First-principles data

* perovskite modification of NaTaO₃, epitaxial (001) film, +1% in-plane biaxial strain, P21/m symmetry, axes a_pc ≤ b_pc: PBEsol on r2SCAN+rVV10 geometries (remark: not checked against measurements) mean Born effective charge of Na along a 1.09 e, mean Born effective charge of Na along b 1.08 e, mean Born effective charge of Na along c 1.08 e, mean Born effective charge of Ta along a 8.37 e, mean Born effective charge of Ta along b 8.35 e, mean Born effective charge of Ta along c 8.34 e
* SrTiO₃ (perovskite, 4 f.u.) with Na-for-Sr substitution (×2) and O vacancy (×1), zero-stress geometry with Cm symmetry, lowest-energy atomic arrangement found, axes chosen so that a_pc ≤ b_pc ≤ c_pc: PBEsol on r2SCAN+rVV10 geometries (remark: not checked against measurements) mean Born effective charge of Na along a 1.05 e, mean Born effective charge of Na along b 1.02 e, mean Born effective charge of Na along c 1.16 e, mean Born effective charge of Sr along a 2.44 e, mean Born effective charge of Sr along b 2.65 e, mean Born effective charge of Sr along c 2.53 e